DFT results

| Compound | Symmetry | System | Method | Calculated band-gap energy [eV] |
|---|---|---|---|---|
| HfZrO4 | I-4m2 | at 7.5 GPa | DFT (r2SCAN) | 4.7 |